Crystal & Space group & Theory & Remark & Highest phonon wavenumber at q = 0 (without LO–TO splitting) [cm⁻¹] \\
\hline
Pd$_{2}$Au$_{2}$Zn & I4/mmm & HISS & without LO-TO splitting & 214 \\